HSE06 gives B(N) (site 1 of 3) in Nb3WCN3 (space group P3m1) (1 in 12) a density of states within about 0.4 eV of the Fermi level of 0.184 states/eV per atom.